Crystal; Case; Theory; Remark; Result
a-Al₂O₃ with an OH site density of 7.2 sites/nm²; reaction SiH2Cl2 → SiH2Cl* + Cl*, in-plane cell area 1.11 nm²; HSE06-D3(BJ)//r2SCAN+rVV10; "not checked against measurements; a product has no bond to the surface, and might desorb; one patch of a glass that a learned potential made; other bonds change too; the slab has a lower form"; ΔEr for forming the adsorbed products from the non-interacting reactants -1.13 eV
dissociation step H₂(a) → 2 H(a) over Ru(0001) with a Cp ligand density of 1.3 nm⁻²; slab cell with a surface area of 1.59 nm²; rev-vdW-DF2; not checked against measurements; reaction energy at infinite separation of the adsorbed species -0.73 eV
hydrogenated amorphous silicon carbonitride (SiCN:H) with 21% H (modelled as Si46N32C26H28); reaction Si-N + H2O → Si-OH + H-N of one molecule with one Si-N bond, lowest found in a search over such bonds; rev-vdW-DF2 on r2SCAN+rVV10 geometries; "the same calculation in r2SCAN+rVV10 missed its lab check on reaction energies; the glass is a bond-switching model; this glass's gap and easiest reactions may be those of defects"; energy of the product minus that of the free molecule plus the empty glass -1.59 eV
CH₃N(CH₃)CH₂CH₂NCH₃(ads) → CH₃N(CH₃)CH₂CH₂NCH₂(ads) + H(ads) on NiSi(111) with mixed Ni/Si termination; -; optB88-vdW//rev-vdW-DF2; not checked against measurements; reaction energy at infinite separation of the adsorbed species -0.20 eV
bare C54-TiSi2(001); "reaction HfCl4 → HfCl3* + Cl* at a full inhibitor layer of trimethoxy(propyl)silane (bound by Si(nPr)(OMe)3 → SiC5H13O2* + CH3O*; 1.3 per nm²), 1.57 nm² cell"; r2SCAN+rVV10; "not checked against measurements; the inhibitors move aside, over an unknown barrier; the slab has a lower form"; ΔEr for forming the adsorbed products from the non-interacting reactants -3.04 eV
a-HfO₂ with an OH site density of 6.7 sites/nm²; "reaction O-H* + Hf(OtBu)4 → O-Hf(OtBu)3* + tBuOH (Hf(OtBu)4 = tetrakis(tert-butoxo)hafnium) at a full inhibitor layer of butylphosphonic acid (bound by BuPO3H2 + OH* → PC4H10O3* + H2O; 3.3 per nm²), less one molecule per cell,, in-plane cell area 1.19 nm²"; r2SCAN+rVV10; "not checked against measurements; a surface atom is drawn up, over an unknown barrier; one patch of a glass that a learned potential made"; ΔEr for forming the adsorbed products from the non-interacting reactants -0.76 eV
reaction Al(CH3)2(Cp)* → Al(CH3)2* + (Cp)* on Al/Ir-terminated IrAl(110); -; rev-vdW-DF2; this method puts whole depositions too far uphill; reaction energy at infinite separation of the adsorbed species 0.26 eV
reaction Ti(N(CH3)2)2(NH2)* → Ti(N(CH3)2)2* + NH2* on N/Ti-terminated TiN(100); -; optB88-vdW//rev-vdW-DF2; this method puts whole depositions too far uphill; reaction energy at infinite separation of the adsorbed species 1.03 eV
the reaction SiHBr* → SiBr* + H* on Si-terminated Mo3Si(110); -; RPBE//rev-vdW-DF2; not checked against measurements; reaction energy at infinite separation of the adsorbed species 0.25 eV
elementary step CH₃CH₂C* + * → CH₃CHC* + H* on Ir(111); -; optB88-vdW//rev-vdW-DF2; not checked against measurements; reaction energy at infinite separation of the adsorbed species 0.14 eV
amorphous SiO2 with 4.1 OH per nm²; reaction O-H* + Mo(NtBu)2(NMe2)2 → O-Mo(NtBu)2(NMe2)* + HNMe2 (Mo(NtBu)2(NMe2)2 = bis(tert-butylimido)bis(dimethylamido)molybdenum), 1.45 nm² cell; ωB97M-V//r2SCAN+rVV10; "not checked against measurements; one patch of a glass that a learned potential made; the slab has a lower form"; "ΔEr for forming the adsorbed products from the non-interacting reactants -2.28 eV; energy of the separated products relative to the separated reactants -1.53 eV; desorption energy of the gaseous by-product 0.75 eV"
dissociation of adsorbed C₂H₂ into 2 adsorbed CH on Rh(111) at a N precoverage of 4.0 nm⁻²; slab cell with a surface area of 1.01 nm²; r2SCAN+rVV10//rev-vdW-DF2; "not checked against measurements; the slab's lower magnetic state isn't used"; reaction energy at infinite separation of the adsorbed species -0.20 eV
elementary step CH₃CHCH₂* + * → CH₂CHCH₂* + H* on Mo(321); -; rev-vdW-DF2; not checked against measurements; reaction energy at infinite separation of the adsorbed species -0.79 eV
bare Cu(111) surface; "reaction [C4H9S]* + MoCl5 → Cl* + [C4H9S]MoCl4 at a full inhibitor layer of butanethiol (bound by BuSH → C4H9S* + ½ H2; 6.1 per nm²), in-plane cell area 1.48 nm²"; optB88-vdW//r2SCAN+rVV10; "not checked against measurements; the separated products may be too high"; energy of the separated products relative to the separated reactants 0.31 eV
the reaction AlH(CH3)I* → AlHI* + CH3* on Al-terminated θ-CuAl2(001); -; rev-vdW-DF2; this method puts whole depositions too far uphill; reaction energy at infinite separation of the adsorbed species 0.24 eV
H-covered AlN(0001) surface with (2×2) periodicity and N adatoms; "reaction SiH4(g) + H* → SiH3* + H2(g) (exchange with a surface group; the molecule's H atom bonds to the surface group's H atom, and the rest of the molecule stays on the surface) at a surface N adatom, in-plane supercell area 1.00 nm²"; HSE06-D3(BJ)//r2SCAN+rVV10; "not checked against measurements; other bonds change too; the product isn't quite the equation's"; "overall reaction energy, from separated reactants to separated products 2.34 eV; desorption energy of the gaseous product 0.12 eV"
surface reaction CH₃CH₂CH₃(a) → CH₃CH₂CH₂(a) + H(a) on the Si termination of HfSi(210) (unit cell axes b < c < a); -; RPBE//rev-vdW-DF2; not checked against measurements; reaction energy at infinite separation of the adsorbed species 0.91 eV
elementary step AlH₂F* + * → AlHF* + H* on Al₃Ti(110) with Al termination; -; RPBE//rev-vdW-DF2; this method puts whole depositions too far uphill; reaction energy at infinite separation of the adsorbed species 0.11 eV
the reaction Ti(CH3C(CH2)CH3)Cl3* → TiCl3* + CH3C(CH2)CH3* on Al-terminated γ-TiAl(110); -; r2SCAN+rVV10//rev-vdW-DF2; "this method puts whole depositions too far uphill; the energy of spin polarization is rev-vdW-DF2's; the slab's lower magnetic state isn't used"; reaction energy at infinite separation of the adsorbed species 0.05 eV
β-Si₃N₄(0001) surface with 6.0 NH₂ and 6.0 NH groups per nm²; "etch step (*N)2SiF2 + H2O(g) → (*N)SiF2(OH) + *NH (H2O breaking the Si-N back bond; once the site has reacted with 1 HF; the site also has a dative bond to *NH2), 1.50 nm² slab cell"; r2SCAN+rVV10; "not checked against measurements; other bonds change too"; energy change of reaction from isolated reactants to product, best site found -1.30 eV
elementary step CH₃O* + * → CH₃* + O* on NbSi₂(101̄2) with Si termination; -; rev-vdW-DF2; "not checked against measurements; the surface itself rearranges"; reaction energy at infinite separation of the adsorbed species -1.26 eV
amorphous MoO₃ with an OH density of 4.1 nm⁻², as a model of native Mo oxide; "reaction O-H* + Ru(tmm)(CO)3 → O-Ru(CO)3(tmm·H)* (Ru(tmm)(CO)3 = tricarbonyl(trimethylenemethane)ruthenium) at a full inhibitor layer of 3-hexyne (bound by hexyne + H* → C6H11*; 2.7 per nm²), in-plane cell area 1.46 nm²"; r2SCAN+rVV10; "not checked against measurements; one patch of a glass that a learned potential made"; ΔEr for forming the adsorbed products from the non-interacting reactants 0.35 eV
hydrogenated amorphous SiCN with 39 atomic percent hydrogen (simulated as Si₃₆N₂₂C₂₈H₅₄); reaction Si-N + H2 → Si-H + H-N of one molecule with one Si-N bond, attack at Si bearing 1 N and 3 C, one 1.77 Å bond chosen as representative, leaving N attached to 3 Si with its other bonds 113° and 119° from it; PBE0-D3(BJ) on r2SCAN+rVV10 geometries; "the same calculation in r2SCAN+rVV10 missed its lab check on reaction energies; the glass is a bond-switching model"; energy of the product minus that of the free molecule plus the empty glass 1.18 eV
OH-terminated a-WO₃ (4.1 OH/nm²) as a model for tungsten native oxide; "reaction O-[C3H9Si]* + Hf(NMe2)4 → O-Hf(NMe2)3* + [C3H9Si]NMe2 (Hf(NMe2)4 = tetrakis(dimethylamido)hafnium) at a full inhibitor layer of (dimethylamino)trimethylsilane (bound by SiMe3(NMe2) + H* → SiC3H9* + C2H7N; 2.7 per nm²), in-plane cell area 1.46 nm²"; HSE06-D3(BJ)//r2SCAN+rVV10; "not checked against measurements; a surface atom is drawn up, over an unknown barrier; one patch of a glass that a learned potential made"; "ΔEr for forming the adsorbed products from the non-interacting reactants 0.28 eV; energy of the separated products relative to the separated reactants 0.28 eV"